Simulation summary

r2SCAN+rVV10 predicts that tetragonal (P42/nmc) Hf0.5Zr0.5O2 with Se on 1.56% of the anion sites (stress-free, one quasi-random Hf16Zr16O63Se cell) (remark: the tetragonal cell is distorted, and is tetragonal only on average) has an effective coordination number of Se of 3.9 and an average length of bonds to Se of 2.572 Å.